First-principles data

compound	theory	remark	result
one Au adatom on H-terminated Ru(0001) with H in every fcc hollow	transition-state theory on RPBE	the same calculation in r2SCAN+rVV10 missed its lab check on barriers; the prefactor is assumed, and may be tenfold off	hopping rate per path in the easiest direction at 25 °C 6.9e+08 s⁻¹; hopping rate per path in the easiest direction at 100 °C 5.4e+09 s⁻¹; hopping rate per path in the easiest direction at 250 °C 6.1e+10 s⁻¹; hopping rate per path in the easiest direction at 400 °C 2.5e+11 s⁻¹
Cu/Ru(2 ML)/Ir(111) (single adatom, pseudomorphic film)	transition-state theory on r2SCAN+rVV10	not checked against measurements; the program warned about an electronic state; the added element's arrangement is assumed	hopping rate per path in the easiest direction at 25 °C 1.7e+10 s⁻¹; hopping rate per path in the easiest direction at 100 °C 4.5e+10 s⁻¹